{"formula": "monoclinic HfO2", "sg": "P21/c", "case": "La on Hf's site next to Lu on Hf's site, charge -1, spin 1/2, about C1 symmetry, nucleus: O with 1 Hf at 2.07 Å, 1 O at 2.13 Å, 1 Lu at 2.14 Å and 1 La at 2.30 Å, with the most spin", "xc": "r2SCAN on HSE06 geometries", "remark": "this charge is never the stable one; in a test radical the isotropic part was over 25% off the all-electron value", "¹⁷O Fermi contact term [MHz]": -79.5, "A_dip(¹⁷O) (A∥ = A_iso + 2A_dip) [MHz]": -82.2}
{"formula": "baddeleyite (ZrO2)", "case": "Ir(Zr) defect, charge 0, spin 1/2, about C1 symmetry, nucleus: O with 1 Ir at 2.07 Å and 3 Zr at 2.19 to 2.32 Å, 2.07 Å from the atom with the most spin", "xc": "HSE", "¹⁷O Fermi contact term [MHz]": -10.8, "A_dip(¹⁷O) (A∥ = A_iso + 2A_dip) [MHz]": -8.56, "¹⁷O quadrupole coupling constant [MHz]": -4.24, "EFG asymmetry (Vxx − Vyy)/Vzz": 0.33, "Voronoi atomic spin population ρ [electrons]": 0.048, "s-orbital spin population in the atom's PAW sphere [electrons]": 0.001}
{"formula": "α-Al2O3", "sg": "R-3c", "case": "Zr(Al)-Zn(Al) associate, charge -1, spin 1/2, about C1 symmetry, nucleus: O with 2 Al at 1.78 to 1.88 Å, 1 Zn at 1.95 Å and 1 Zr at 2.14 Å, 2.14 Å from the atom with the most spin", "xc": "r2SCAN on HSE06 geometries", "remark": "in a test radical the isotropic part was over 25% off the all-electron value", "¹⁷O Fermi contact term [MHz]": -13.0, "A_dip(¹⁷O) (A∥ = A_iso + 2A_dip) [MHz]": -3.61}
{"formula": "ordered Hf0.5Zr0.5O2", "sg": "Pc", "case": "Mg(Hf)-C(O) associate, polar orthorhombic phase, Hf and Zr in alternate (001) planes, charge +1, spin 1/2, on the O site with 2 Hf and 1 Zr at a mean 2.11 Å, about C1 symmetry, nucleus: O with 2 Zr at 2.10 to 2.30 Å and 2 Hf at 2.13 to 2.20 Å, 2.61 Å from the atom with the most spin", "xc": "DD-PBE0 on HSE06 geometries", "remark": "this charge is never the stable one", "¹⁷O Fermi contact term [MHz]": -11.8, "A_dip(¹⁷O) (A∥ = A_iso + 2A_dip) [MHz]": -3.50, "¹⁷O quadrupole coupling constant [MHz]": -1.19, "Voronoi atomic spin population ρ [electrons]": 0.026}
{"formula": "cubic Y2O3", "sg": "Ia-3", "case": "Si on Y's site next to a vacancy of O, charge 0, spin 1/2, on the Y site with 6 O at a mean 2.28 Å, about C1 symmetry, nucleus: O with 1 Si at 1.69 Å and 3 Y at 2.42 to 2.47 Å, 1.69 Å from the atom with the most spin", "xc": "PBEsol on HSE06 geometries", "remark": "this charge is never the stable one", "¹⁷O Fermi contact term [MHz]": -0.93, "A_dip(¹⁷O) (A∥ = A_iso + 2A_dip) [MHz]": -6.68, "¹⁷O quadrupole coupling constant [MHz]": -2.37, "Voronoi atomic spin population ρ [electrons]": 0.046}